Q: What does DFT-r2SCAN give for Rb₂Mg(H₂P₂O₇)₂·2H₂O (#2)?
A: The electron effective mass me* at 20° from a is 0.50 m_0, the electron mass 17° off the ab-plane normal is 0.52 m_0 and the electron effective mass at 24° from the b axis is 0.54 m_0.

Q: What does DFT-r2SCAN give for Mg₂TiO₄ (#55)?
A: The effective electron mass in the c direction is 0.80 m_0 and the b-axis electron effective mass is 30 m_0.

Q: What does DFT-r2SCAN give for CsIn5S8 (C2/m)?
A: The b-axis electron effective mass is 0.19 m_0, the effective mass mn* for electrons 25° away from [101̄] is 0.20 m_0 and the effective mass mn* for electrons 13° away from [101] is 0.28 m_0.

Q: What does r2SCAN+rVV10 give for CsK₂TlBr₄ (#10)?
A: The b-axis electron effective mass is 0.48 m_0, the me* (4° from [001]) is 0.65 m_0 and the effective electron mass at 4° to the a* axis is 1.2 m_0.